First-principles data

When NbYSi4 [Amm2] is calculated with DFT-PBEsol, the a is 3.646 angstrom, the cell parameter along the b axis is 3.643 angstrom and the length of lattice vector c is 15.17 angstrom.
When ordered Zr0.5Ti0.5O2 [I41/a] is calculated with DFT-r2SCAN, the V/N is 10.8 Å^3/atom.